Calculated properties

Q: What does HSE06 give for Mg on Si's site next to a vacancy of Si in 4H-SiC [P63mc] (on the quasi-cubic site of Si and the quasi-cubic site of Si, net spin 1 μB at charge -1 and 2 μB at charge -2, in a metastable form at charge -2) (remark: the same atoms are lower as another defect; may be a broken-symmetry spin state; the spin is unsure; the pair isn't bound at some charges; such barriers missed their lab check, and real ones can be far lower)?
A: The classical capture barrier from the configuration-coordinate curves (electron capture at charge -1) is 1.88 eV, the Marcus capture barrier (electron capture at charge -1) is 0.61 eV and the Marcus capture barrier (hole capture at charge -2) is 1.01 eV.

Task: estimate the HSE06 result for W on Hf's site in HfO2 [Pca21] (net spin 1 μB at charge +1 and 2 μB at charge 0) (remark: such barriers missed their lab check, and real ones can be far lower).
Answer: classical capture barrier from the configuration-coordinate curves (electron capture at charge +1) 0.80 eV, Marcus capture barrier (electron capture at charge +1) 0.76 eV and Marcus capture barrier (hole capture at charge 0) 1.62 eV

Task: estimate the HISS result for Hᵢ in tungstenite (WS₂) [P6₃/mmc] (spin-polarized, total moment 0 μB at charge state +1 and 1 μB at charge state 0, not the lowest-energy structure but a metastable one at charge state +1) (remark: one vibration describes it poorly; from an extrapolated curve; such barriers missed their lab check, and real ones can be far lower).
Answer: classical capture barrier from the configuration-coordinate curves (electron capture at charge +1) 0.02 eV, Marcus capture barrier (electron capture at charge +1) 0.01 eV and Marcus capture barrier (hole capture at charge 0) 0.02 eV

Q: What does HISS give for Oᵢ in wurtzite AlN (spin-polarized, total moment 1 μB at charge state -1 and 0 μB at charge state -2, not the lowest-energy structure but a metastable one at charge state -1) (remark: one charge is never the lowest (negative U); from an extrapolated curve; such barriers missed their lab check, and real ones can be far lower)?
A: The classical capture barrier from the configuration-coordinate curves (hole capture at charge -2) is 1.61 eV.